Calculated properties

AsCNb₂ MAX phase, +0.75% biaxial strain in the (0001) plane
functional: LDA (VWN)
DOS near E_F (about ±0.2 eV): 0.342 states/eV per atom

SrGaAl2Si [P-3m1], +2% uniaxial strain along [1-100]
functional: r2SCAN+SOC
DOS near E_F (about ±0.2 eV): 0.303 states/eV per atom

cubic BiSb [F4̄3m, #216]
functional: PBEsol
DOS near E_F (about ±0.2 eV): 0.500 states/eV per atom
avg. Fermi velocity v_F: 5.263 10⁵ m/s

F₃Ti, sheet
functional: PBEsol
DOS near E_F (about ±0.2 eV): 1.019 states/eV per atom
spin polarization around the Fermi energy: 100 %
maximum site-projected spin moment: 0.815 μ_B

hexagonal AlC₂GaW₄ [P6̄m2, #187], +1% uniaxial strain along [0001]
functional: PBE
DOS near E_F (about ±0.2 eV): 0.601 states/eV per atom
E(ε) − E(0): 0.810 meV/atom
σ_uniaxial (tensile > 0): 1.586 GPa

orthorhombic Cu₂NbTi [Pmm2, #25], at 2 GPa
functional: PBE
DOS near E_F (about ±0.2 eV): 0.725 states/eV per atom
avg. Fermi velocity v_F: 3.807 10⁵ m/s

rhombohedral FeNi [R3̄m, #166]
functional: PBEsol
DOS near E_F (about ±0.2 eV): 0.849 states/eV per atom
avg. Fermi velocity v_F: 3.599 10⁵ m/s
spin polarization around the Fermi energy: -51.84 %
maximum site-projected spin moment: 2.460 μ_B
experiment: Fe0.5Ni0.5 (alloy, Fm-3m): ordered moment = 2.6 μB (for Fe, neutron diffraction and magnetometry)

α-Sn [Fd3̄m, #227]
functional: LDA
DOS near E_F (about ±0.2 eV): 0.067 states/eV per atom

cubic CeMg [Pm3̄m, #221], +2.4% uniaxial strain along [001]
functional: PBEsol
remark: doubtful
DOS near E_F (about ±0.2 eV): 3.895 states/eV per atom

TiNbCo4 [F-43m], +2.4% biaxial strain in the (111) plane
functional: LDA
DOS near E_F (about ±0.2 eV): 1.612 states/eV per atom
maximum site-projected spin moment: 0.001 μ_B

TaMnP [P4/nmm]
functional: PBE
DOS near E_F (about ±0.2 eV): 0.515 states/eV per atom
spin polarization around the Fermi energy: -2.32 %
maximum site-projected spin moment: 1.626 μ_B

W2AuAl5 [P4/mmm], at 10 GPa
functional: LDA
DOS near E_F (about ±0.2 eV): 0.208 states/eV per atom

monoclinic HfSi₄WZr₂ [Pm, #6]
functional: PBEsol
DOS near E_F (about ±0.2 eV): 0.489 states/eV per atom

tetragonal AuMnZn₂ [P4/mmm, #123]
functional: PBEsol
DOS near E_F (about ±0.2 eV): 0.452 states/eV per atom
avg. Fermi velocity v_F: 5.432 10⁵ m/s
spin polarization around the Fermi energy: -36.95 %
maximum site-projected spin moment: 2.723 μ_B

AlCu [R-3m], -3% biaxial strain in the (0001) plane, other dimensions held
functional: PBEsol
DOS near E_F (about ±0.2 eV): 0.316 states/eV per atom
avg. Fermi velocity v_F: 8.689 10⁵ m/s
avg. in-plane stress (+ = tension): -9.796 GPa

SnGe2Si5 [P3m1], -0.8% biaxial strain in the (0001) plane
functional: GFN1-xTB (tight binding)
DOS near E_F (about ±0.2 eV): 0.117 states/eV per atom
E(ε) − E(0): 1.471 meV/atom
avg. in-plane stress (+ = tension): -1.217 GPa

cubic CoMoNiTi [F4̄3m, #216]
functional: PBE
DOS near E_F (about ±0.2 eV): 1.315 states/eV per atom
avg. Fermi velocity v_F: 1.966 10⁵ m/s
unscreened plasma energy averaged over polarisation directions: 3.871 eV
product of resistivity and electron mean free path, averaged over directions: 8.780 10⁻¹⁶ Ω m²

PdBi [P63/mmc]
functional: vdW-DF-C09
DOS near E_F (about ±0.2 eV): 0.472 states/eV per atom
avg. Fermi velocity v_F: 8.482 10⁵ m/s

TaWO4 [Cmmm]
functional: r2SCAN
DOS near E_F (about ±0.2 eV): 0.479 states/eV per atom

tetragonal Cd₂SSe [P4/mmm, #123]
functional: WC
DOS near E_F (about ±0.2 eV): 0.112 states/eV per atom

hexagonal NbReS₂Se₂ [P6̄m2, #187]
functional: PBE+D3(BJ)
DOS near E_F (about ±0.2 eV): 0.742 states/eV per atom

tetragonal Co₃Cu₃Pt₂ [P4mm, #99], -3% biaxial strain in the (001) plane, other dimensions held
functional: PBEsol
DOS near E_F (about ±0.2 eV): 0.843 states/eV per atom
spin polarization around the Fermi energy: -49.65 %
maximum site-projected spin moment: 1.627 μ_B
E(ε) − E(0): 33.73 meV/atom
avg. in-plane stress (+ = tension): -16.12 GPa

cubic BaMoO₃ [Pm3̄m, #221], at 20 GPa
functional: PBE
DOS near E_F (about ±0.2 eV): 0.346 states/eV per atom

orthorhombic GeSiTiZr [Pmm2, #25]
functional: PBEsol
DOS near E_F (about ±0.2 eV): 0.412 states/eV per atom